compound & system & method & ionisation energy [eV] \\
\hline
(110) CaC2-type strontium dicarbide surface & 5.8 Å film & r²SCAN & 4.85 \\